Calculated properties

Calculations on a neutral Se-on-Sn antisite (next to 4 S and 2 Se) in a sheet of Sn3S2Se4 (27-atom cell, from the pure elements) with MACE-MPA-0 (machine-learned potential) yield a defect formation energy of 2.0 eV.
Calculations on a sheet of Ta2CSb2 [R-3m] (1 layer) with r2SCAN+D3(BJ) yield a formation energy from the elements of -0.3 eV/atom.
With PBEsol, we obtain for substitutional strontium on the indium site in cubic In$_2$Ge$_2$O$_7$ (1 in 8) a calculated largest energy gap near the Fermi level of 1.418 eV and a calculated E$_{gap}$ (HOMO-LUMO) of 0.000 eV. In experiments on undoped In2Ge2O7 (C2/m), the band gap is 4.43 eV.
Calculations on Ti5In [Amm2] with HSE06 yield a calculated electronic band gap of 0.0 eV.
Calculations on tetragonal Ru-Co-Cu-Al compound Ru$_2$CoCuAl$_4$ [No. 99] with PBEsol yield a C$_{13}$ of 130.2 GPa, a C$_{33}$ of 297.0 GPa, a C$_{44}$ of 114.7 GPa, a largest local spin magnetic moment μ$_{spin}$ of 0.306 Bohr magnetons, a Poisson's ratio (Voigt–Reuss–Hill average) of 0.271 and a polycrystalline longitudinal sound velocity of 6.668 km s⁻¹.
With r2SCAN, we obtain for a (101) film of Hf3Si2 (about 8 Å thick, with Zr for the outermost Hf) a work function φ of 3.6 eV.
With sX-LDA, we obtain for orthorhombic ordered AlP$_{0.5}$As$_{0.5}$ [No. 29] a calculated lowest direct bandgap of 1.003 eV.
Calculations on BaSrCa2Zn2N4 [Amm2] with r2SCAN+SOC yield an electron effective mass of 0.39 m₀.
With r2SCAN, we obtain for substitutional tellurium on the sulfur site (next to 3 Cd and 1 Mg) in tetragonal ordered Mg$_{0.2}$Cd$_{0.8}$S [No. 82] (20% Te) a lattice constant a of 9.430 Å, a unit-cell parameter c of 5.981 Å, an average nearest-neighbor distance at the 4-coordinate dopant site of 2.791 Å and a volumetric strain based on volume per atom of 7.123 %.
Calculations on substitutional nitrogen on the carbon site (next to 6 Ti) in rhombohedral tantalum titanium carbide Ta$_2$Ti$_3$C$_5$ [No. 166] (1 in 20) with PBEsol yield an energy of substitution of -2.1 eV.
With r2SCAN, we obtain for a 2D slab of hafnium tin platinum selenide HfSn$_2$PtSe$_8$ an electron affinity of 4.9 eV.
With PET-OMAD-S (machine-learned potential), we obtain for monoclinic Cu$_2$GeS$_3$ [No. 8] a cell volume per atom of 18 Å^3/atom.
Calculations on the monoclinic rubidium telluride Rb$_2$Te$_5$(001) surface [No. 12] (15.3 Å film) with vdW-DF2 yield a VBM depth below vacuum of 3.6 eV.
With SevenNet-0 (machine-learned potential), we obtain for neutral antisite selenium on the hafnium sublattice (next to 2 S and 4 Se) in a sheet of HfSSe (36-atom cell, from the pure elements) a defect formation energy of 4.9 eV.
With PBEsol, we obtain for tetragonal calcium aluminum selenide CaAl$_2$Se$_4$ [No. 97] a C$_{33}$ of 117.6 GPa, a C$_{44}$ of 24.38 GPa, a Poisson's ratio (Voigt–Reuss–Hill average) of 0.264, a polycrystalline longitudinal sound velocity of 4.071 km s⁻¹, a polycrystalline transverse sound velocity of 2.307 km s⁻¹ and an elastic-constant Debye temperature T$_D$ of 263.7 K.
With r2SCAN, we obtain for the triclinic Ag-Cu compound Ag$_8$Cu(010) surface [No. 2] (9.7 Å film) a work function φ of 4.2 eV.
With HISS, we obtain for substitutional molybdenum on the vanadium site in tetragonal Nb-V-Au compound Nb$_2$VAu$_2$ [No. 139] (1 in 5) a density of electronic states g(E) within roughly 0.4 eV on either side of the Fermi level of 0.477 states/eV per atom.
With HSE06, we obtain for orthorhombic barium magnesium phosphide Ba$_2$MgP$_2$ [No. 72] a calculated largest energy gap near the Fermi level of 1.293 eV and a calculated E$_{gap}$ (HOMO-LUMO) of 1.293 eV.
Calculations on the (101) surface of SrHF [P4/nmm] (13.3 Å film) with LDA (remark: doubtful: it includes the strain energy of another functional's geometry) yield an E$_{surf}$ of 0.5 J/m^2.
Calculations on substitutional silicon on the phosphorus site (site 2 of 4) in monoclinic GaIn$_2$P$_2$As [No. 8] (1 in 12) with r2SCAN (remark: doubtful) yield an energy of substitution of 1.9 eV.
With optB88-vdW, we obtain for substitutional indium on the germanium site (site 1 of 3) in triclinic CaGe$_2$O$_5$ (1 in 8) a M$_{tot}$ per cell of 1 Bohr magnetons and a largest local spin magnetic moment μ$_{spin}$ of 0.219 Bohr magnetons.
With DD-PBE0, we obtain for a neutral Li vacancy in LiBaP [P-6m2] (54-atom cell) a calculated largest energy gap near the Fermi level of 0.994 eV and a largest local spin magnetic moment μ$_{spin}$ of 0.045 Bohr magnetons.
With r2SCAN, we obtain for V3W [P4/mmm] a density of electronic states g(E) within roughly 0.4 eV on either side of the Fermi level of 1.304 states/eV per atom.
With PBEsol, we obtain for the monoclinic KCNSe(010) surface [No. 14] (11.2 Å film) an E$_{surf}$ of 0.1 J/m^2.